Simulation summary

GGA-PBE predicts that a Zn_Sc center in ScPO4 [I-4] (1/4 substitution) has a substitutional energy of 7.52 eV. LDA gives a Ga_Sb center in cuprostibite (Cu2Sb) (1/8 substitution) (remark: doubtful: it includes the strain energy of another functional's geometry) a substitutional energy of 0.03 eV. r²SCAN+D3(BJ) gives Bi substituting for Sn (site 3 of 4) in Sn4S3Se5 [P1] (1 in 8) a substitutional energy of 1.20 eV. GGA-PBEsol predicts that a Si_As center (site 3 of 5) in Ga3Al3As5Sb [P3m1] (1/15 substitution) (remark: doubtful: it includes the strain energy of another functional's geometry) has a substitutional energy of 1.19 eV. SevenNet-0 (machine-learned potential) gives a Se_P center (next to 1 Si and 3 Zn) in ZnSiP2 [R3m] (1/14 substitution) a substitutional energy of -0.80 eV. r²SCAN predicts that an I_Se center in antifluorite Li2Se (1/16 substitution) has a substitutional energy of 2.65 eV. GGA-PBEsol predicts that a Mn_Co center in Co2ZrSi2 [I4/mmm] (1/10 substitution) has a substitutional energy of 0.78 eV. PET-OMat-S (machine-learned potential) predicts that V substituting for Ta (site 1 of 3) in Zr2Ta5C7 [P-1] (1 in 10) has a substitutional energy of 0.84 eV. LDA gives a P_Ge center (next to 4 Ge) in ordered Si0.125Ge0.875 [P-43m] (1/56 substitution) (remark: doubtful: it includes the strain energy of another functional's geometry) a substitutional energy of 0.23 eV. vdW-DF-C09 gives Al substituting for C in C [Ia-3] (1 in 32) (remark: doubtful: it includes the strain energy of another functional's geometry) a substitutional energy of 5.19 eV. LDA gives a Fe_Ni center in CaF2-type NiSi2 (1/16 substitution) (remark: doubtful: it includes the strain energy of another functional's geometry) a substitutional energy of -0.84 eV. PET-OMat-S (machine-learned potential) gives Te substituting for P in TiAgZn3P4 [P-43m] (1 in 16) a substitutional energy of -0.86 eV. PET-OMAD-S (machine-learned potential) predicts that a Si_In center (next to 1 S and 3 Te) in In2Te2S [Cm] (1/12 substitution) has a substitutional energy of 0.91 eV. MACE-MPA-0 (machine-learned potential) gives a P_C center in α-Ta2C (1/9 substitution) a substitutional energy of 1.47 eV. MACE-MPA-0 (machine-learned potential) gives a Ge_B center in BAlSb2 [R3m] (1/7 substitution) a substitutional energy of -1.11 eV. GGA-PBEsol predicts that an Al_Ni center in CoPt2NiSi4 [Pm] (1/4 substitution) has a substitutional energy of 1.97 eV. GGA-PBEsol gives a Fe_Zn center (site 1 of 2) in ordered Mg0.5Zn0.5O [P3m1] (1/8 substitution) a substitutional energy of 1.57 eV. SevenNet-0 (machine-learned potential) gives an Ag_Pb center in rock-salt PbTe [Fm-3m] (1/16 substitution) a substitutional energy of 0.94 eV. GGA-PBEsol gives a P_O center (site 7 of 8) in ordered Mg0.125Zn0.875O [P3m1] (1/24 substitution) a substitutional energy of 4.71 eV. PET-OMat-S (machine-learned potential) predicts that a Te_Sb center in MgAgSb [I-4m2] (1-in-8 doping, with +1.2% equibiaxial strain parallel to (001)) (remark: doubtful) has a substitutional energy of -0.09 eV. PET-MAD-S 1.6 (machine-learned potential) gives a Zr_Y center in AlB2-type YB2 (1/8 substitution) a substitutional energy of -1.16 eV. PET-OMAD-S (machine-learned potential) gives a Ga_Si center (site 2 of 3) in ordered Ge1.5Si1.5C [P3m1] (1/12 substitution) a substitutional energy of -0.52 eV. r²SCAN predicts that Fe substituting for Co in hcp Co [P63/mmc] (1 in 36) (remark: doubtful: it includes the strain energy of another functional's geometry) has a substitutional energy of 0.12 eV. SCAN gives a Cd_Hg center in L10 PdHg (1/16 substitution) (remark: doubtful: it includes the strain energy of another functional's geometry) a substitutional energy of -0.57 eV. vdW-DF2 predicts that a S_N center in ordered W0.5Mo0.5N [P6_3/mmc] (1/16 substitution) (remark: doubtful: it includes the strain energy of another functional's geometry) has a substitutional energy of 2.50 eV. GGA-PBE gives an I_Se center (next to 3 Hf) in HfZrSe2Te2 [P3m1] (1/8 substitution) (remark: doubtful: it includes the strain energy of another functional's geometry) a substitutional energy of 0.61 eV. GGA-PBEsol gives In substituting for Mg in MgO [Fm-3m] (1 in 16) a substitutional energy of 5.56 eV. GGA-PBEsol gives an In_Sn center in a sheet of SnAsSe3 (1/6 substitution) a substitutional energy of 0.14 eV. MACE-MPA-0 (machine-learned potential) predicts that a Zr_Ca center in CaBe2Ge2 [P4/nmm] (1/8 substitution) has a substitutional energy of 0.68 eV. LDA gives Ga substituting for Sn in NbSnS4 [P-3m1] (1 in 4) (remark: doubtful: it includes the strain energy of another functional's geometry) a substitutional energy of -0.17 eV. GGA-PBE predicts that an Y_Zr center (site 1 of 2) in ordered Hf0.25Zr0.75O2 [Amm2] (1/6 substitution) has a substitutional energy of 2.06 eV. RPBE+D3 gives a Cd_Au center in RbAu [Pm-3m] (1/16 substitution) (remark: doubtful: it includes the strain energy of another functional's geometry) a substitutional energy of 0.08 eV.